First-principles data

Compound; Theory; Result
Im-3m Fe(110) on Pca21 HfO2(110); r2SCAN+rVV10; "shortest interfacial contact distance 1.96 Å; interface dipole Δ 1.51 eV"
P42/mnm RuO2(110) on P41212 SiO2(001); r2SCAN+rVV10; shortest interfacial contact distance 1.64 Å
PtCoO₂ (011̄2) grown on gold(I) bromide (001); r2SCAN+rVV10; "shortest interfacial contact distance 2.71 Å; interface dipole Δ 0.38 eV"
silver (111) grown on potassium triselenide (110); r2SCAN+rVV10; "shortest interfacial contact distance 2.65 Å; interface dipole Δ 1.01 eV"
Cu₃Sn (100) grown on silica (100) [I4̄2d]; r2SCAN+rVV10; shortest interfacial contact distance 2.02 Å
SrAg₅ (0001) grown on trigonal germanium dioxide (101̄0); r2SCAN+rVV10; "shortest interfacial contact distance 2.30 Å; interface dipole Δ -2.09 eV"
hexagonal lanthanum (0001) grown on silver gallium telluride (101); r2SCAN+rVV10; "shortest interfacial contact distance 3.03 Å; interface dipole Δ -0.94 eV"
chromium (100) grown on ruthenium monosilicide (100); r2SCAN+rVV10; "shortest interfacial contact distance 2.41 Å; interface dipole Δ -0.91 eV"
nickel antimonide (0001) grown on indium disilicate (110); r2SCAN+rVV10; "shortest interfacial contact distance 1.86 Å; interface dipole Δ -0.39 eV"
LaZn (110) grown on indium tantalate (110); r2SCAN+rVV10; "shortest interfacial contact distance 2.30 Å; interface dipole Δ -0.55 eV"
Mo₃Ga (110) grown on strontium yttrium oxide (001); r2SCAN+rVV10; "shortest interfacial contact distance 1.97 Å; interface dipole Δ 1.93 eV"
tetrapalladium sulfide (110) grown on beryllium oxide (101̄0); r2SCAN+rVV10; "shortest interfacial contact distance 2.12 Å; interface dipole Δ 0.16 eV"
tantalum diantimonide (201̄) grown on Ba₂ZrS₄ (001); r2SCAN+rVV10; "shortest interfacial contact distance 2.49 Å; interface dipole Δ 1.38 eV"
P4132 Ta3Al2C(100) on Ia-3 Sc2O3(100); r2SCAN+rVV10; "shortest interfacial contact distance 1.90 Å; interface dipole Δ 0.57 eV"
rhodium monotelluride (101̄0) grown on cubic carbon (110); r2SCAN+rVV10; shortest interfacial contact distance 2.08 Å
BaPdS₂ (110) grown on cubic carbon (110); r2SCAN+rVV10; shortest interfacial contact distance 3.02 Å
P6/mmm TaB2(10-12) on Pca21 PtGeSe(010); r2SCAN+rVV10; "shortest interfacial contact distance 2.60 Å; interface dipole Δ -0.93 eV"
Nb₄N₅ (100) grown on hafnium silicate (101); r2SCAN+rVV10; "shortest interfacial contact distance 2.02 Å; interface dipole Δ -0.12 eV"
LaGa₂ (0001) grown on chromium tribromide (0001); r2SCAN+rVV10; "shortest interfacial contact distance 2.90 Å; interface dipole Δ -2.24 eV"
PrMg (100) grown on Al₅C₃N (0001); r2SCAN+rVV10; "shortest interfacial contact distance 2.85 Å; interface dipole Δ -0.19 eV"
molybdenum (110) grown on Si₃Ge (112) [diamond structure (110)]; r2SCAN+rVV10; "shortest interfacial contact distance 2.42 Å; interface dipole Δ -0.08 eV"
dimolybdenum carbide (010) grown on hexagonal gallium nitride (101̄0); r2SCAN+rVV10; "shortest interfacial contact distance 2.00 Å; interface dipole Δ 0.35 eV"
titanium aluminum carbide 312 (0001) grown on barium metaplumbate (110); r2SCAN+rVV10; "shortest interfacial contact distance 1.96 Å; interface dipole Δ 0.35 eV"
Ba₃SnO (110) grown on LSO (201̄); r2SCAN+rVV10; "shortest interfacial contact distance 2.06 Å; interface dipole Δ -0.59 eV"